Simulation summary

Crystal & System & Theory & Remark & Thermodynamic charge-state transition energy (0/-1) measured from the valence band top of 4H-SiC [eV] \\
\hline
interstitial C near the interface of SiO2 on 4H-SiC(11-20) & 2.2 Å into the amorphous SiO2 from interface 1, bonded to 1 O + 1 Si at charge +2, bonded to 1 O + 2 Si at charge -2 & TASK & one site in one model; one charge is only metastable; includes a wider rearrangement of the stack; the same calculation in HSE06 missed its lab check & 3.62 \\